Simulation summary

When Pb2Cd2S3Se in R-3m is calculated with PBEsol, the elastic constant C13 is 52.57 GPa, the elastic constant C33 is 100.0 GPa, the elastic constant C44 is 36.53 GPa, the Poisson's ratio (Hill average) is 0.311, the longitudinal speed of sound in a polycrystal is 3.844 km/s and the transverse speed of sound in a polycrystal is 2.011 km/s. We ran r2SCAN on RbBrF2 in R-3m (-1.5% (0001) biaxial strain) and found that its lattice constant a is 4.547 Å, its lattice constant c is 17.93 Å, its density is 3.156 g/cm³, its mean distance to the nearest neighbour is 2.186 Å, its shortest distance from Rb to its first shell of neighbours is 2.813 Å and its longest distance from Rb to its first shell of neighbours is 2.813 Å. When Cs2AgBiCl6 double perovskite (-2.4% (001) biaxial strain) is calculated with r2SCAN+D3(BJ)-ATM, the static dielectric constant is 10.5. We ran HSE06 on BeCd2S2Se in I-4m2 and found that its calculated band gap is 2.31 eV. When HfNb2VN4 in P3m1 is calculated with r2SCAN, the volume is 10.4 Å³/atom. When ordered AuAlSe1.5Te0.5 in C2 is calculated with rMGGAC, the calculated band gap is 2.06 eV. We ran r2SCAN on ordered AlP0.4As0.4Sb0.2 in Imm2 and found that its formation energy is -0.56 eV/atom. We ran mBEEF on ordered In0.5Al0.5P0.75Sb0.25 in R3m and found that its hole mass (harmonic mean over directions) is 0.273 m_e.